Calculated properties

Compound, Case, Functional, Remark, Result
otherwise H-covered InN(0001), "reaction H2O(g) + C2H5* → OH* + C2H6(g) (exchange with a surface group; the molecule's H atom bonds to the surface group's C atom, and the rest of the molecule stays on the surface) at a surface In atom, H on three top atoms in four, a neighbouring In bears H, 1.30 nm² cell", HSE06-D3(BJ)//r2SCAN+rVV10, not checked against measurements, "binding energy before reaction (negative if bound) -1.11 eV; reaction energy from separated reactants to separated products -0.68 eV; reaction energy to the adsorbed product state, referenced to the separated reactants, before desorption -1.03 eV; energy required to desorb the gaseous product 0.35 eV"
β-phase Si3N4(0001) at coverages of 6.0 NH2 nm⁻² and 6.0 NH nm⁻², "reaction N-SiH3* + N2H4 → N-SiH2(NHNH2)* + H2 (co-reactant's ligand exchange; following N-H* + SiH3(NiPr2) → N-SiH3* + HNiPr2; the grafted Si is bonded to one NH of the surface), computational cell spanning 1.50 nm^2", HSE06-D3(BJ)//r2SCAN+rVV10 with a ωB97M-V cluster correction, not checked against measurements, initial-state adsorption energy ΔE_ads (negative if energetically favourable) -0.42 eV; reaction energy from separated reactants to separated products -0.40 eV; ΔE_rxn from separated reactants to products still adsorbed on the surface -0.48 eV; ΔE_des (gaseous product) 0.07 eV
α-cristobalite SiO2(101) with a single-silanol density of 4.9 nm⁻², "reaction O-Ta(NMe2)4* + N2H4 → O-Ta(NMe2)3(NHNH2)* + HNMe2 (co-reactant's ligand exchange; following O-H* + Ta(NMe2)5 → O-Ta(NMe2)4* + HNMe2; the grafted Ta is bonded to one O of the surface), computational cell spanning 1.63 nm^2", r2SCAN+rVV10, not checked against measurements, initial-state adsorption energy ΔE_ads (negative if energetically favourable) -0.82 eV; reaction energy from separated reactants to separated products -0.24 eV; overall reaction energy at the most favourable site found (isolated reactants → isolated products) -0.53 eV; ΔE_rxn from separated reactants to products still adsorbed on the surface -1.33 eV; ΔE_des (gaseous product) 1.09 eV
"Ge(100)-(2×1), with one SH and one H on each dimer, and every SH on the same side of the row", "etch step (*Ge)2(*GeH)Ge(SH) + H2O(g) → (*Ge)2(*GeH)Ge(OH) + H2S(g) (H2O replacing SH), at a site where one Ge atom starts bonded to S at 2.26, Ge at 2.45, Ge at 2.46, Ge at 2.50 Å, 1.28 nm² cell", r2SCAN+rVV10, not checked against measurements, "initial-state adsorption energy E_ads (negative values indicate binding) -0.44 eV; reaction energy from the separated reactants to the separated products 0.49 eV; overall reaction energy at the most favorable site found, separated reactants to separated products 0.40 eV; reaction energy to the adsorbed products, referenced to the separated reactants, excluding desorption 0.19 eV; E_des(product) 0.30 eV"
"Si(100)-(2×1), with one H on each dimer atom", "reaction Si-H* + SiH3(NiPr2) → Si-NiPr2* + SiH4 (ligand's swap with surface hydrogen), 1.18 nm² cell", RPBE//r2SCAN+rVV10, not checked against measurements, initial-state adsorption energy ΔE_ads (negative if energetically favourable) 0.34 eV; reaction energy from separated reactants to separated products 1.39 eV; overall reaction energy at the most favourable site found (isolated reactants → isolated products) 0.58 eV; ΔE_rxn from separated reactants to products still adsorbed on the surface 1.63 eV; ΔE_des (gaseous product) -0.23 eV
LaF3 (0001), "ligand transfer F* + AlCl2(CH3) → Cl* + AlFCl(CH3), which hands Cl to a top La atom (originally bonded to 9 F), in-plane supercell area: 1.33 nm2", ωB97M-V//r2SCAN+rVV10, not checked against measurements, initial-state adsorption energy E_ads (negative values indicate binding) -2.22 eV
"(0001) surface of fluorinated α-Al2O3, 10.2 F atoms/nm²", "ligand transfer F* + Zn(CH3)2 → CH3* + ZnF(CH3), which hands CH3 to a top Al atom (originally bonded to 2 O and 2 F), in-plane supercell area: 1.37 nm2", ωB97M-V//r2SCAN+rVV10, not checked against measurements; the starting site has a lower form, "initial-state adsorption energy E_ads (negative values indicate binding) -0.64 eV; reaction energy from the separated reactants to the separated products 0.53 eV; reaction energy to the adsorbed products, referenced to the separated reactants, excluding desorption -0.62 eV; E_des(product) 1.15 eV"
fluorine-passivated wurtzite ZnO(10-10) with 11.9 fluorine atoms per nm², "ligand transfer F* + SiF3Cl → Cl* + SiF4, which hands Cl to a top Zn atom (originally bonded to 4 F and 1 O), in-plane supercell area: 1.34 nm2", rev-vdW-DF2//r2SCAN+rVV10, "not checked against measurements; the surface is metastable, as it has a lower form", "initial-state adsorption energy E_ads (negative values indicate binding) 0.10 eV; reaction energy from the separated reactants to the separated products, in the surface's lowest form found -1.06 eV"
clean Ge(001)-2×1, "reaction SbH3(g) → SbH2* + H* (dissociative adsorption; SbH2 goes to the Ge atom and H to the Sn atom) at the two atoms of one dimer (bare Ge and bare Sn), 2.56 nm² cell", r2SCAN+rVV10, not checked against measurements, binding energy before reaction (negative if bound) -0.88 eV; product energy referenced to the separated reactants -1.61 eV
hydroxylated anatase TiO2(001) with 4.7 terminal OH/nm², "reaction O-H* + TiI4 → O-TiI3* + HI (first ligand exchange), 1.28 nm² simulation cell", HSE06-D3(BJ)//r2SCAN+rVV10, not checked against measurements; other bonds change too, binding energy before reaction (negative if bound) -1.58 eV
(10-10) surface of GaN with one NH2 group on each outermost gallium atom and one hydrogen atom on each outermost nitrogen atom, "reaction N-H* + Ti(NMe2)4 → N-Ti(NMe2)3* + HNMe2 (first ligand exchange), computational cell spanning 0.99 nm^2", RPBE//r2SCAN+rVV10, not checked against measurements, initial-state adsorption energy ΔE_ads (negative if energetically favourable) 1.37 eV; reaction energy from separated reactants to separated products 0.73 eV; ΔE_rxn from separated reactants to products still adsorbed on the surface 2.13 eV
hydroxylated hexagonal La2O3(0001) with a surface OH concentration of 10.0 × 10¹⁴ cm⁻², "reaction OH* + H2S → SH* + H2O (surface group's replacement), 1.20 nm² simulation cell", r2SCAN+rVV10, not checked against measurements, binding energy before reaction (negative if bound) -0.48 eV
0.5 ML O/W(110) in the (2×1) phase with O in threefold hollows, "reaction WF6 → WF5* + F* (dissociative adsorption), 1.13 nm² simulation cell", RPBE//r2SCAN+rVV10, not checked against measurements, "binding energy before reaction (negative if bound) 0.64 eV; ΔE_rxn from the separated reactants to the product, at the most favourable site found 0.94 eV"
otherwise clean (110)-oriented InAs surface, "reaction AsH2C(CH3)3(g) + CH3* → AsHC(CH3)3* + CH4(g) (exchange with a surface group; the molecule's H atom bonds to the surface group's C atom, and the rest of the molecule stays on the surface) at a surface In atom, co-adsorbed H on an adjacent As, slab supercell with 1.57 nm² surface area per side", ωB97M-V//r2SCAN+rVV10, not checked against measurements, "binding energy before reaction (negative if bound) -1.09 eV; reaction energy from separated reactants to separated products -1.12 eV; reaction energy to the adsorbed product state, referenced to the separated reactants, before desorption -1.40 eV; energy required to desorb the gaseous product 0.28 eV"
Cl-terminated Si0.5Ge0.5(100)-(2×1) surface with one Cl per dimer atom, "etch step H(g) → H (on the site's own Si), with the surface's Si-Ge parted (the first reaction of H• near the Si-Ge back bond of (*Ge)(*GeCl)(*Si)SiCl), in-plane supercell area: 1.22 nm2", rev-vdW-DF2//r2SCAN+rVV10, not checked against measurements; one random arrangement of the alloy, "initial-state adsorption energy E_ads (negative values indicate binding) -0.07 eV; energy of reaction, separated reactants to product -1.47 eV"
bare aluminum (111) facet, "etch step CH3Cl(g) → CH3 (on 1 Al) + Cl (on 1 Al) (CH3Cl breaking its C-Cl bond), in-plane supercell area: 1.10 nm2", rev-vdW-DF2//r2SCAN+rVV10, not checked against measurements, "initial-state adsorption energy E_ads (negative values indicate binding) -0.26 eV; energy of reaction, separated reactants to product -1.75 eV"